| crystal | symmetry | system | theory | remark | result |
|---|---|---|---|---|---|
| HfZrCN | P-6m2 | 2 + 2 superlattice | PET-MAD-S 1.6 (machine-learned potential) | - | formation energy -1.42 eV/atom |
| ordered Si0.5Ge0.5 | I-4m2 | (3+3) SL | Tersoff (force field) | - | volume 21.3 Å³/atom |
| NbMoS4 | Cm | - | r²SCAN | - | density of states within about 0.4 eV of the Fermi level 0.484 states/eV per atom |
| ordered Ta0.5Nb0.5N | Imm2 | (3+3) SL | MACE-MPA-0 (machine-learned potential) | - | volume 10.9 Å³/atom |
| MoSSe | - | sheet, two layers, parallel, Se over Mo | PBE+D3(BJ) | doubtful | ionization potential 5.82 eV |
| CaMgCd2Cl8 (calcium magnesium cadmium chloride) | P2/m | (1+1) SL | PBE+D3 | - | volume 25.2 Å³/atom |
| CdZnSSe | P3m1 | - | PBEsol | - | electron effective mass 0.10 m_e |
| Sc4AlInN6 (scandium aluminum indium nitride) | Pmmm | (1+1) SL | PET-OMAD-S (machine-learned potential) | - | volume 11.0 Å³/atom |